Computed values

Crystal & Space group & Case & Theory & Remark & Result \\
\hline
surface reaction CCHCHCHCO* + O* ⟶ CCHCCHCO* + OH* on the Co(0001) slab & - & - & rev-vdW-DF2 & this method missed its lab check & activation barrier from the separately adsorbed reactants 1.40 eV \\
a-Si$_{3}$N$_{4}$ with 4.3 NH$_{2}$/nm² and 4.3 NH/nm² & - & reaction butanal → C4H8O* (in which the surface's Si-N bond parts), 1.16 nm² surface unit cell, gas-phase pressure of 10 Pa & transition-state theory on ωB97M-V//r2SCAN+rVV10 & r2SCAN+rVV10 missed its lab check on sticking probabilities; its edge-sharing tetrahedra may be unusually reactive; one patch of a glass that a learned potential made; the product can fall back, so it assumes a further step that takes 1 s; the slab has a lower form & log10 of the net rate per site in s⁻¹, ignoring competing reactions (150 °C) -4.5; log10 of the net rate per site in s⁻¹, ignoring competing reactions (250 °C) -3.9; log10 of the net rate per site in s⁻¹, ignoring competing reactions (350 °C) -3.6; log10 of the net rate per site in s⁻¹, ignoring competing reactions (450 °C) -4.3 \\
reaction of Si(NH$_{2}$)$_{3}$–N(CH$_{3}$)SiH$_{3}$ (model compound for SiCN) with HF and the H$_{3}$O⁺ ion that cleaves the Si–N linkage in water & - & microsolvated by 3 additional H2O, c(preassociated etchant) = 1 mol/L, associative path & ωB97M-V/SMD//B3LYP-D4 & this method missed its lab check & electronic energy of the third intermediate relative to the separated reactants (adduct) -254.2 kJ/mol; electronic energy of the fourth transition state relative to the separated reactants (H transfer) -213.9 kJ/mol; electronic energy of the fourth intermediate relative to the separated reactants (adduct) -220.6 kJ/mol; electronic energy of the fifth transition state relative to the separated reactants (H transfer) -205.8 kJ/mol; electronic energy of the fifth intermediate relative to the separated reactants (adduct) -228.0 kJ/mol; electronic energy of the sixth transition state relative to the separated reactants (Si-N breaks) -201.7 kJ/mol \\
zirconium disilicide & Cmcm & boron atom occupying a silicon lattice site (B$_{\mathrm{Si}}$), Wyckoff 4c site of Si, shortest interatomic distance 2.60 Å (to Si) & RPBE & not checked against measurements & formation energy relative to that of B's most stable site (extreme Zr-rich limit, where a native defect costs no energy) 1.23 eV; formation energy relative to that of B's most stable site (extreme Si-rich limit, where a native defect costs no energy) 1.23 eV; formation energy relative to that of B's most stable site (chemical potentials midway between their two extremes) 1.23 eV \\
a-InGaZnO$_{4}$ (low density, 4.75 g/cc) & - & In atom (bonded to 5 O; to 6 O without the defect; 2.41 Å from the defect) at an O vacancy holding one H (charge +1; as H on metal; the missing O was bonded to 2 In and 1 Ga; nearest metals Ga at 1.9 Å, In at 2.4 Å, In at 2.9 Å, Zn at 3.3 Å and Zn at 4.0 Å) & HSE06 on r2SCAN geometries & such values missed their lab check, which had only other elements; a learned potential made the glass & quadrupole coupling C_Q of ¹¹⁵In 221 MHz \\
(-111) face of bare monoclinic ZrO$_{2}$ & - & ordered monolayer of the thiol C10H5F17S (R-SH → RS* + H*, R = 1H,1H,2H,2H-perfluorodecyl, H* on a surface anion), molecular coverage 2.25 nm⁻², 1 per periodic cell & rev-vdW-DF2 & - & number of gauche bonds in the tails 0 per cell; mean number of bonds to the surface 2 per molecule; mean bond length from the molecule's S to the surface's Zr 2.76 Å \\
clean ruthenium (0001) versus OH-terminated amorphous SiO$_{2}$ (4.1 OH/nm²) & - & initial uptake of RuO4 after the inhibitor butyl(dimethylamino)dimethylsilane (100 Pa; a full layer wherever it stays), precursor partial pressure 10 Pa & transition-state theory on optB88-vdW//r2SCAN+rVV10 (no better than guessing on published processes) & r2SCAN+rVV10 missed its lab check on sticking probabilities; first steps on ideal surfaces, not a film's selectivity; one patch of a glass that a learned potential made; the limits are for a further step that takes 1 s or no time; the slab has a lower form; this approach missed its lab check on selectivity; uptake on Ru(0001) may be too high; uptake on SiO2 may be too high & lower limit of log10 of the uptake rate on Ru(0001) over that on SiO2 (350 °C) 5.9; upper limit of log10 of the uptake rate on Ru(0001) over that on SiO2 (350 °C) 8.7 \\
an adlayer of acac on Sc/Si-terminated ScSi(010) (axes c < a < b) & - & 1.6 nm² cell, acac: acetylacetonate & r2SCAN+rVV10//rev-vdW-DF2 & not checked against measurements; lies above a mixture of thinner and denser layers in rev-vdW-DF2 & mean formation energy per adsorbate (1.3 per nm², against CH4(g), H2O(g) and H2(g)) 2.73 eV; mean formation energy per adsorbate (1.9 per nm², against CH4(g), H2O(g) and H2(g)) 2.67 eV \\
polar orthorhombic HfO$_{2}$ (space group Pca2₁) & - & (111) orientation, -1% biaxial strain, uniform P reversal, polar ↔ spacer layer exchange & LDA & not checked against measurements & spontaneous polarization (half the charge switched along c) 58.8 μC/cm² \\
reaction of Si(OH)$_{3}$(OHf(OH)$_{3}$) with H$_{2}$O in water to yield Si(OH)$_{4}$ and Hf(OH)$_{4}$ & - & undissociated species, c = 1 mol/L, pure H2O as implicit solvent only & r2SCAN-D4/SMD//B3LYP-D4 & checked against only a few measurements & Gibbs energy of reaction at 25 °C 13.2 kJ/mol \\
gas-phase negative ion formation via e⁻ + ReOCl → ReCl + O⁻ & - & - & r2SCAN-D4//ωB97X-D3(BJ) & not checked against measurements; a ground state's spin is unsure & thermochemical threshold energy at 0 K 5.64 eV \\
diamond(111), with one H on each top C atom & - & reaction C-H* + HfCl4 → C-HfCl3* + HCl (ligand exchange on a hydrogen-ended surface), 0.88 nm² surface cell & transition-state theory on HSE06-D3(BJ)//r2SCAN+rVV10 & not checked against measurements & log10 of the rate of crossing the barrier in s⁻¹ (from the gas at 1 Torr, per free site, 100 °C) -39.8; log10 of the rate of crossing the barrier in s⁻¹ (from the gas at 1 Torr, per free site, 200 °C) -31.2; log10 of the rate of crossing the barrier in s⁻¹ (from the gas at 1 Torr, per free site, 300 °C) -25.6; log10 of the rate of crossing the barrier in s⁻¹ (from the gas at 1 Torr, per free site, 400 °C) -21.6; log10 of the rate constant of crossing the barrier in s⁻¹ (from the adsorbed state, 100 °C) -34.5; log10 of the rate constant of crossing the barrier in s⁻¹ (from the adsorbed state, 200 °C) -24.7 \\